Task: estimate the transition-state theory on r²SCAN+rVV10 result for tricarbonyl(trimethylenemethane)ruthenium adsorbed on a full inhibitor layer of pinacolborane (bound by HBpin → HBpin*; 2.2 per nm²) on bare TiN(100) (1.78 nm² cell, gas at 10 Pa) (remark: not checked against measurements; with estimated vibrations).
Answer: log10 of the equilibrium fractional coverage by the intact molecule at 250 °C, ignoring reactions -10.5

Task: estimate the transition-state theory on rev-vdW-DF2//r²SCAN+rVV10 result for H2O adsorbed on a full inhibitor layer of methanethiol (bound by MeSH → CH3S* + ½ H2; 6.3 per nm²) on bare Ru(0001) surface (in-plane cell area 1.57 nm², pressure of the gas 10 Pa) (remark: r2SCAN+rVV10 missed its lab check on layers' densities and losses).
Answer: log10 of the equilibrium fractional coverage by the intact molecule at 250 °C, ignoring reactions -7.0

Task: estimate the r²SCAN+rVV10 result for the reaction Ru(tmm)(CO)3 → Ru(tmm)(CO)2* + CO (Ru(tmm)(CO)3 = tricarbonyl(trimethylenemethane)ruthenium) at a full inhibitor layer of 1,3-diisopropylimidazol-2-ylidene (bound by IiPr + H* → C9H17N2*; 0.7 per nm²) on methyl-functionalized amorphous SiO2 (model of SiOCH) with 2.8 Si-CH3/nm² and 1.4 OH/nm² (1.45 nm² surface unit cell) (remark: not checked against measurements; one patch of a glass that a learned potential made; the slab may have a lower form).
Answer: reaction energy with the products still adsorbed, referenced to the separated reactants 0.22 eV and E(separated products) − E(separated reactants) 0.37 eV

Q: What does transition-state theory on optB88-vdW//r²SCAN+rVV10 give for GaCl3 adsorbed on a full inhibitor layer of (dimethylamino)trimethylsilane (bound by SiMe3(NMe2) + H* → SiC3H9* + C2H7N; 2.5 per nm²) on non-crystalline HfO2 with 6.7 surface OH groups per square nanometer (1.19 nm² surface unit cell) (remark: not checked against measurements; one patch of a glass that a learned potential made; with estimated vibrations)?
A: The Arrhenius E_des for intact molecular desorption at 250 °C is 1.76 eV, the decadic logarithm of the molecular desorption rate constant in s⁻¹ at 150 °C is -2.8, the decadic logarithm of the molecular desorption rate constant in s⁻¹ at 250 °C is 1.2 and the decadic logarithm of the molecular desorption rate constant in s⁻¹ at 350 °C is 4.0.

Q: What does optB88-vdW//r²SCAN+rVV10 give for MoO2Cl2 adsorbed on a full inhibitor layer of acetic acid (bound by AcOH + OH* → C2H3O2* + H2O; 5.4 per nm²) on non-crystalline Al2O3 with 7.2 surface OH groups per square nanometer (1.11 nm² surface unit cell) (remark: not checked against measurements; one patch of a glass that a learned potential made; the reference layer relaxed to a lower form; the slab has a lower form)?
A: The adsorption energy for molecular (undissociated) adsorption, negative if favorable is -0.90 eV.

Q: What does transition-state theory on optB88-vdW//r²SCAN+rVV10 give for dicarbonyl(methylcyclopentadienyl)(nitrosyl)molybdenum adsorbed on amorphous MoO3 with 4.1 OH per nm² (a model of molybdenum's native oxide) (1.46 nm² cell, gas at 10 Pa) (remark: not checked against measurements; one patch of a glass that a learned potential made)?
A: The log10 of the equilibrium fractional coverage by the intact molecule at 250 °C, ignoring reactions is -3.0.

Q: What does transition-state theory on optB88-vdW//r²SCAN+rVV10 give for the reaction Cl* + Si3H8 → SiH3* + SiH2(SiH3)Cl on Si(100)-(2×1):Cl with one Cl per dimer atom (in-plane cell area 1.18 nm², pressure of the gas 10 Pa) (remark: r2SCAN+rVV10 missed its lab check on sticking probabilities; a higher saddle may lie on the way; a lower path may exist; other bonds change too; the saddle covers only part of the step)?
A: The log10 of the rate constant from the adsorbed state in s⁻¹ at 250 °C is -5.2.

Q: What does transition-state theory on r²SCAN+rVV10 give for the reaction MoF6 → MoF4* + F* + F* at a full inhibitor layer of acetic acid (bound by AcOH → C2H3O* + O* + ½ H2; 3.9 per nm²), less one molecule per cell, on bare Mo(110) surface (in-plane cell area 1.54 nm², pressure of the gas 10 Pa) (remark: not checked against measurements; from a constrained structure, not a true saddle; other bonds change too; with estimated vibrations)?
A: The log₁₀ of the net reaction rate per surface site (s⁻¹) at 250 °C, side reactions ignored is 4.2, the log₁₀ of the net reaction rate per surface site (s⁻¹) at 400 °C, side reactions ignored is 4.1 and the log₁₀ of the net reaction rate per surface site (s⁻¹) at 550 °C, side reactions ignored is 3.7.

Q: What does transition-state theory on optB88-vdW//r²SCAN+rVV10 give for the reaction HfCp(OMe)3 → C8H13HfO3* + H* (by C-H scission; HfCp(OMe)3 = (cyclopentadienyl)trimethoxohafnium) at a full inhibitor layer of aniline (bound by aniline → C6H6N* + ½ H2; 2.7 per nm²) on bare W(110) surface (in-plane cell area 1.48 nm², pressure of the gas 10 Pa) (remark: not checked against measurements; with estimated vibrations)?
A: The log10 of the rate constant from the adsorbed state in s⁻¹ at 250 °C is -3.3.

Task: estimate the transition-state theory on r²SCAN+rVV10 result for the reaction O-H* + Ru(EtCp)(dmpd) → O-Ru(dmpd)* + EtCpH (Ru(EtCp)(dmpd) = (2,4-dimethylpentadienyl)(ethylcyclopentadienyl)ruthenium) on non-crystalline TiO2 with 4.1 surface OH groups per square nanometer (in-plane cell area 1.46 nm², pressure of the gas 10 Pa) (remark: this method missed its lab check on sticking probabilities; one patch of a glass that a learned potential made).
Answer: log₁₀ of the net reaction rate per surface site (s⁻¹) at 250 °C, side reactions ignored -6.8, log₁₀ of the net reaction rate per surface site (s⁻¹) at 350 °C, side reactions ignored -5.2 and log₁₀ of the net reaction rate per surface site (s⁻¹) at 450 °C, side reactions ignored -4.3

Task: estimate the HSE06-D3(BJ)//r²SCAN+rVV10 result for the reaction Mo(C6H6)2 → C12H11Mo* + H* (by C-H scission) on native oxide of Co metal (wurtzite CoO(0001) model, 5.7 bridging OH groups per nm²) (1.40 nm² surface unit cell) (remark: r2SCAN+rVV10 missed its lab check on barriers; a lower path may exist; a structure isn't fully relaxed).
Answer: transition-state level, with the zero of energy at the separated reactants 1.48 eV

Task: estimate the transition-state theory on r²SCAN+rVV10 result for Mo(C6H6)2 adsorbed on bare cubic TaN(100), distorted (1.54 nm² cell, gas at 10 Pa) (remark: not checked against measurements; a lower, reacted state exists; a structure isn't fully relaxed; the ideal slab's distortion is peculiar to this cell).
Answer: log10 of the equilibrium fractional coverage by the intact molecule at 250 °C, ignoring reactions -1.6

Task: estimate the rev-vdW-DF2//r²SCAN+rVV10 result for the reaction CoCp2 → Co(C5H5)* + C5H5* (CoCp2 = bis(cyclopentadienyl)cobalt) at a full inhibitor layer of butanethiol (bound by BuSH → C4H9S* + ½ H2; 6.1 per nm²) on bare Co(0001) (1.47 nm² cell) (remark: not checked against measurements; a surface atom is drawn up, over an unknown barrier; from a constrained structure, not a true saddle; its electronic state is in doubt).
Answer: activation barrier from the adsorbed state 4.95 eV

Task: estimate the rev-vdW-DF2//r²SCAN+rVV10 result for the reaction [C6H5N]H* + AlH3(NMe3) → [C6H5N]AlH2(NMe3)* + H2 (AlH3(NMe3) = trihydrido(trimethylamine)aluminium) at a full inhibitor layer of aniline (bound by aniline → C6H6N* + ½ H2; 5.4 per nm²) on bare Cu(111) surface (1.48 nm² surface unit cell) (remark: not checked against measurements; from a constrained structure, not a true saddle).
Answer: transition-state level, with the zero of energy at the separated reactants 4.07 eV and activation barrier from the adsorbed state 4.38 eV

Q: What does HSE06-D3(BJ)//r²SCAN+rVV10 give for the reaction O-H* + RuO4 → O-RuO3(OH)* on rutile SnO2(110), hydroxylated (terminal OH: 4.7 nm⁻², bridging OH: 4.7 nm⁻²) (1.29 nm² surface unit cell) (remark: not checked against measurements; includes a surface proton's move; sensitive to the slab's thickness; the product is barely a minimum)?
A: The reaction energy with the products still adsorbed, referenced to the separated reactants is 0.70 eV.

Q: What does rev-vdW-DF2//r²SCAN+rVV10 give for the reaction Ru(acac)2(CO)2 → Ru(acac)2(CO)* + CO* (Ru(acac)2(CO)2 = bis(acetylacetonato)dicarbonylruthenium) on bare Pt(111) surface (1.67 nm² surface unit cell) (remark: r2SCAN+rVV10 missed its lab check on barriers; the adsorbed molecule has a nearly broken bond)?
A: The activation barrier from the adsorbed state is 0.84 eV.

Q: What does r²SCAN+rVV10 give for the reaction [C2H4S2]H* + Ru(EtCp)2 → [C2H4S2]Ru(EtCp)* + EtCpH (Ru(EtCp)2 = bis(ethylcyclopentadienyl)ruthenium) at a full inhibitor layer of 1,2-ethanedithiol (bound by ethanedithiol + NH2* → C2H5S2* + NH3; 3.4 per nm²) on a-Si3N4 with 4.3 NH2/nm² and 4.3 NH/nm² (1.16 nm² surface unit cell) (remark: not checked against measurements; its edge-sharing tetrahedra may be unusually reactive; one patch of a glass that a learned potential made; the reference layer relaxed to a lower form; the slab has a lower form)?
A: The transition-state level, with the zero of energy at the separated reactants is 0.93 eV, the reaction energy with the products still adsorbed, referenced to the separated reactants is -0.14 eV and the E(separated products) − E(separated reactants) is 0.44 eV.

Task: estimate the HSE06-D3(BJ)//r²SCAN+rVV10 result for the reaction Ge-H* + MoO2Cl2 → Ge-Cl* + MoHO2Cl on Ge(100)-(2×1):H with one H per dimer atom (1.28 nm² surface unit cell) (remark: r2SCAN+rVV10 missed its lab check on barriers).
Answer: activation barrier from the adsorbed state 0.84 eV and transition-state level, with the zero of energy at the separated reactants 0.16 eV

Task: estimate the rev-vdW-DF2//r²SCAN+rVV10 result for the reaction Ru(cymene)(C6H7)* + H2 → Ru(C6H7)(H2)* + cymene (with the co-reactant's H-H bond parted) on Cu2O(100) with 5.6 bridging OH per nm² (a model of copper's native oxide), carrying the product of Ru(cymene)(chd) → C16H21Ru* + H* (by C-H scission, and then H2O leaves to the gas, taking the surface's OH with it) (1.43 nm² cell) (remark: not checked against measurements; a lower path may exist; crowded by its periodic images; from a constrained structure, not a true saddle; the precursor's own reaction is doubtful).
Answer: activation barrier from the adsorbed state 1.54 eV

Q: What does transition-state theory on r²SCAN+rVV10 (no better than guessing on published processes) give for the initial uptake of tricarbonyl(trimethylenemethane)ruthenium with no inhibitor on bare tetragonal W2N(001), of the β-Mo2N type versus amorphous SiO2 with 4.1 OH per nm² (precursor pressure of 10 Pa) (remark: this method missed its lab check on sticking probabilities; first steps on ideal surfaces, not a film's selectivity; one patch of a glass that a learned potential made; the limits are for a further step that takes 1 s or no time; the reference surface relaxed to a lower form; the slab has a lower form; this approach missed its lab check on selectivity; uptake on W2N(001) may be too high)?
A: The lower-bound log₁₀ uptake-rate ratio, W2N(001)/SiO2, at 250 °C is 7.3, the lower-bound log₁₀ uptake-rate ratio, W2N(001)/SiO2, at 350 °C is 7.0, the upper bound on log10(r_W2N(001)/r_SiO2) at 250 °C is 8.8 and the upper bound on log10(r_W2N(001)/r_SiO2) at 350 °C is 10.3.

Task: estimate the transition-state theory on ωB97M-V//r²SCAN+rVV10 result for the reaction O-H* + SiMe3(NMe2) → O-SiMe3* + HNMe2 (SiMe3(NMe2) = (dimethylamino)trimethylsilane) on non-crystalline Ta2O5 with 4.7 surface OH groups per square nanometer (in-plane cell area 1.27 nm², pressure of the gas 10 Pa) (remark: not checked against measurements; one patch of a glass that a learned potential made; the slab has a lower form).
Answer: E_a,des of the gaseous product at 250 °C (Arrhenius) 0.40 eV